{"compound": "InZnAsS", "space_group": "R3m, No. 160", "method": "AMSET without the carriers' screening of phonons (r2SCAN's bands fitted to HSE06's, with spin-orbit coupling)", "hole mobility at 600 K (AMSET) [cm²/Vs]": 48, "(S²σ)_max for hole doping (AMSET, T = 600 K) [μW/(cm K²)]": 9.8, "S (AMSET, p = 10¹⁹ cm⁻³, T = 600 K) [μV K⁻¹]": 294, "ZT_max (p-type, T = 600 K, κph assumed)": 0.34, "second-best-axis μp at 600 K computed with AMSET [cm²/Vs]": 69, "inverse hole lifetime due to polar phonons in the impurity-free crystal at 600 K [per ps]": 87.8}
{"compound": "Ru2ZrHf", "space_group": "Fm-3m, No. 225", "method": "r2SCAN with the coupling to phonons", "electronic specific heat coefficient γ calculated with r2SCAN [mJ/(mol K²)]": 2.17}
{"compound": "InZnAsSe", "space_group": "Pmn2_1, No. 31", "system": "temperature: 300", "method": "Boltzmann equation in the hybrid HSE06", "average κL at 300 K (HSE06, BTE) [W/mK]": 10.23, "lattice thermal conductivity along the least conductive direction at 300 K (BTE, HSE06) [W/mK]": 9.58, "lattice thermal conductivity anisotropy ratio κ_max/κ_min at 300 K (BTE, HSE06)": 1.11, "mean phonon Γ/ω (HSE06, 300 K) [%]": 1.2, "relative coherence contribution to the lattice thermal conductivity at 300 K (HSE06) [%]": 0.89}
{"compound": "NiMgBr4", "space_group": "R-3m, No. 166", "method": "HSE", "calculated electronic band gap [eV]": 3.52}